DFT results

SiH2(NHtBu)2 adsorbed on bare cubic TaN(100), distorted, coverage 0.65 per nm², intact / r2SCAN+rVV10 (remark: the thin slab distorts; the surface is metastable, as it has a lower form) / shortest bond from adsorbate N to surface Ta: 2.44 Å / shortest bond from adsorbate H to surface Ta: 2.01 Å / shortest bond from adsorbate Si to surface N: 1.73 Å / largest change in Si-H bond length on adsorption: 0.163 Å / largest change in Si-N bond length on adsorption: 0.092 Å / largest change in C-N bond length on adsorption: 0.047 Å